First-principles data

Crystal	Symmetry	Case	Functional	Remark	Result
CrCsTe2	C2/m	-	DFT-PBEsol	-	average volume per atom 31.1 Å3/atom
Ta2HfC2 (010) surface	Immm	6.5 Å film	vdW-DF3-opt1	doubtful: it includes the strain energy of another functional's geometry	surface energy 2.53 J/m2
BiBa2I	R-3m	-	HISS	-	calculated energy gap 1.57 eV
Pd4HfCa3	P4/mmm	zirconium incorporated on the hafnium sublattice, 1 in 4	DFT-r2SCAN	-	unit-cell parameter a 3.413 angstrom; length of lattice vector c 14.32 angstrom; mean dopant-site bond length (CN = 8) 2.828 angstrom; relative change in volume per atom 0.281 %
AgCu5	Cmmm	-	r2SCAN+SOC	-	electronic density of states near the Fermi level (within about 0.2 eV) 0.286 states/eV per atom
Mo3Ti (110) surface	Fm-3m	11.0 Å film	PET-OMAD-S (machine-learned potential)	-	surface energy 2.75 J/m2
Ga3Co3Ge	R-3m	neutral missing germanium atom, 28-atom cell, from the pure elements	PET-OMat-S (machine-learned potential)	-	defect formation enthalpy ΔH_f 0.84 eV
Au2Ag3	C2/m	neutral Au vacancy, 30-atom cell, Ag-rich	DFT-PBEsol	-	defect formation enthalpy ΔH_f 0.91 eV
SnNi2Zr (11-20) surface	P6_3/mmc	10.6 Å film	HISS	doubtful: it includes the strain energy of another functional's geometry	surface energy 1.97 J/m2
Al3CuY3Si2 (10-10) surface	P-62m	11.9 Å film	HISS	doubtful: it includes the strain energy of another functional's geometry	surface energy 1.29 J/m2
Ge3Si6C	Imm2	neutral missing silicon atom (site 4 of 6), 50-atom cell	DFT-HSE06	doubtful: the average over energy may be far from the value at the Fermi level itself, and can even change the other way	electronic density of states near the Fermi level (within about 0.4 eV) 0.023 states/eV per atom
PdTa2Te6	C2/m	neutral Pd-on-Te antisite (site 3 of 3), 27-atom cell, from the pure elements	r2SCAN+rVV10	-	defect formation enthalpy ΔH_f 1.23 eV
NiCsC2N2Cl	I4/mmm	neutral nickel interstitial, 28-atom cell	DFT-HSE06	-	calculated largest gap near E_F 1.884 eV; calculated electronic gap between occupied and empty levels 1.884 eV; net spin magnetisation per cell 4 μ_B; maximum atom-resolved spin moment 1.621 μ_B
SrPdIn4	P21/m	-	rVV10	-	electronic density of states near the Fermi level (within about 0.4 eV) 0.414 states/eV per atom
HfZrO4	I4_1/a	-	DFT-r2SCAN	-	formation energy per atom -3.83 eV per atom
Ga3AlRh4Li8	P-43m	cadmium incorporated on the gallium sublattice, 1 in 6	DFT-r2SCAN	-	electronic density of states near the Fermi level (within about 0.4 eV) 0.311 states/eV per atom